PtPd$_3$Ag$_2$ [P2$_1$/m] by PET-OMat-S (machine-learned potential) → atomic volume 16 Å³ per atom